Calculated properties

crystal; space group; case; theory; remark; result
Tl3Au3Ba; Pmmn, #59; -; HSE06; -; density of states within about 0.4 eV of the Fermi level 0.359 states/eV per atom
Cu2MgP2O8; C2, #5; V_O (q = 0) (site 3 of 4), calculated in a cell of 52 atoms; r2SCAN+D3(BJ); -; "net spin moment of the cell 6 μB; largest spin moment on one atom 0.696 μB"
WVO4; I41md; N substituting for O (next to 2 V and 1 W), 12.5% N; AM05; -; density of states within about 0.4 eV of the Fermi level 0.411 states/eV per atom
PtPdRuO6; P312, #149; -; r2SCAN+rVV10; -; "density 8.089 g/cm³; mean distance to the nearest neighbour 2.004 Å; lattice constant a 5.346 Å; lattice constant c 4.135 Å; mean distance from Pd to its 6 nearest neighbours 2.026 Å; mean distance from Pt to its 6 nearest neighbours 2.018 Å"
CrCo2; Cmcm; (010) surface, 6.4 Å film; r2SCAN; doubtful; "density of states within about 0.2 eV of the Fermi level 1.122 states/eV per atom; spin polarisation near the Fermi level -26.30 %; largest spin moment on one atom 1.910 μB"
Pb4Cd2Se5Te; P-3m1; -; PBEsol; -; volume 27.1 Å³ per atom
Zn3CdSTe3; Cm, #8; -; r2SCAN; -; volume 27.7 Å³ per atom
W2Nb4C5; C2, #5; N_C (site 4 of 5), substituted fraction x = 1/15; r2SCAN; -; density of states within about 0.4 eV of the Fermi level 0.398 states/eV per atom